Computed values

compound  theory  remark  result
Mo(CH3)Cp2Cl adsorbed on Mo(110)  rev-vdW-DF2  some starts fell apart, so it may be short-lived  adsorbate net charge from Bader charge analysis -2.81 e; ΔΦ_ads at an area of 1.75 nm² per adsorbate -0.90 eV; ω_max of the adsorbate (harmonic) 3082 1/cm
cyclo[C(CC)CHCHC(CH)CHCH] adsorbed on Ru(0001)  rev-vdW-DF2  -  adsorbate net charge from Bader charge analysis -1.35 e; ΔΦ_ads at an area of 1.02 nm² per adsorbate -0.87 eV; ω_max of the adsorbate (harmonic) 3071 1/cm